Calculated properties

At the r2SCAN+rVV10 level, P6_3/mmc AuSn(0001) on Fm-3m LaN(100) (remark: this method failed a lab check: work of separation) shows a work of separation of 1.49 J m-2.

According to r2SCAN+SOC, TiCoRuSn in F-43m has a magnetocrystalline anisotropy constant of -0.22 MJ/m³ and a magnetic anisotropy energy (MAE) of -0.081 meV per magnetic atom.

According to r²SCAN, CoGeY2 in Amm2, orthorhombic has a spin-wave stiffness of 840 meV Å² and a micromagnetic exchange stiffness of 3.4 pJ/m.

According to r²SCAN, AuMn4Ti5 in P4/mmm, tetragonal has an electric field gradient Vzz at Au of -19.1 ×10²¹ V/m², an Au-site field-gradient asymmetry parameter of 0.00, a magnitude of e²qQ/h at the Au site of 252 MHz and a highest zero-field quadrupole resonance frequency of the Au nuclei of 126 MHz.

At the r²SCAN level, Al16Pt7Ti6 in Fm-3m, cubic shows an energy of the lowest plasmon mode of 17.61 eV.

At the r2SCAN with HSE06 band edges level, an antimony dopant on a germanium site (SbGe) in Ag2GeMgO4 in I-4, tetragonal (in equilibrium with the phases into which the crystal would decompose) shows a midgap formation energy of 1.70 eV.

At the r2SCAN+SOC level, FeLa3LiO8Sr in Amm2, orthorhombic shows a m_orb(Fe) for M ∥ c of 0.002 Bohr magnetons and a m_orb(Fe) for M ∥ b of 0.019 Bohr magnetons.

At the r²SCAN level, IrMoTa2 in P4/mmm, tetragonal shows an electric field gradient Vzz at Ir of 18.4 ×10²¹ V/m², an Ir-site field-gradient asymmetry parameter of 0.00, a magnitude of e²qQ/h at the Ir site of 363 MHz and a highest zero-field quadrupole resonance frequency of the Ir nuclei of 182 MHz.

According to HSE, an interstitial hydrogen atom (H_i) in CuGaSe3Zn in Cm, monoclinic has a (+1/-1) transition level above the valence band of 0.88 eV and a (+1/-1) transition level below the conduction band of 0.31 eV.

According to r²SCAN, N2Pu2Se in P-3m1, trigonal has an average QTAIM charge of Pu of 2.01 e, an average QTAIM charge of N of -1.47 e and an average QTAIM charge of Se of -1.08 e.

According to r2SCAN+rVV10 with HSE06 band edges, the F-43m AlSb(110)/R3m GeTe(11-20) interface (remark: this method missed its lab check) has a valence band offset (AlSb relative to GeTe) of -0.38 eV.

At the r2SCAN+rVV10 level, Pb2HgO2Cl2 in C2/m shows an electric field gradient Vzz at Hg of -58.7 ×10²¹ V/m², a Hg-site field-gradient asymmetry parameter of 0.17, a magnitude of e²qQ/h at the Hg site of 549 MHz and a highest zero-field quadrupole resonance frequency of the Hg nuclei of 276 MHz.

According to r2SCAN+rVV10 with HSE06 band edges, Y(0001) bonded to KCl(001) has an n-type Schottky barrier height of 1.13 eV.

According to HSE, an interstitial hydrogen atom (H_i) in Ba3CaSi2 in Ibam, orthorhombic has a (+1/-1) transition level above the valence band of 0.21 eV and a (+1/-1) transition level below the conduction band of 0.13 eV.

According to r2SCAN+SOC, AgPd14Zn in Amm2, orthorhombic has a magnetocrystalline anisotropy constant of 0.080 MJ/m³ and a magnetic anisotropy energy (MAE) of 0.0085 meV per magnetic atom.

At the r²SCAN level, the 193Ir Mössbauer spectrum of K3CaIrO6 in R-3c shows an iridium quadrupole splitting Δ of 0.68 mm/s, an electric field gradient Vzz at Ir of 4.40 ×10²¹ V/m² and an Ir-site field-gradient asymmetry parameter of 0.00.